First-principles data

MgCu4Sn in F-43m, (110) surface, ending in MgCu2Sn over 2 Cu by r²SCAN → work function Φ 4.14 eV
YCu$_{2}$Ge$_{2}$ in I4/mmm, (101) surface plane, Y termination above Cu by r²SCAN → work function Φ 2.54 eV
Pt$_{4}$AlSi$_{3}$ in Pm, (001) surface plane, Si termination above Pt by r²SCAN → work function Φ 4.64 eV
LaFe2Ge2 in I4/mmm, (001) surface, ending in La over Ge by r²SCAN → work function Φ 2.38 eV
shandite-type Pd$_{3}$Tl$_{2}$S$_{2}$, (01$\bar{1}$2) surface plane, PdTl$_{2}$ termination above S by r²SCAN → work function Φ 3.88 eV
FeCo$_{3}$Ga$_{2}$ in P$\bar{3}$m1, (10$\bar{1}$1) surface plane, 0.5 Co (out of 3 Co) termination above a half layer of Ga, 2.5 Co (out of 3 Co) and Fe$_{2}$Ga by r²SCAN → work function Φ 4.44 eV
ordered Mn$_{2}$Ga$_{0.5}$Al$_{0.5}$ in P$\bar{1}$, (001) surface plane, Mn$_{2}$Al termination above Mn$_{2}$Ga by r²SCAN → work function Φ 4.38 eV
LaPdSb$_{2}$ in P4/nmm, (001) surface plane, 2 Sb termination above La by r2SCAN+rVV10 → work function Φ 5.43 eV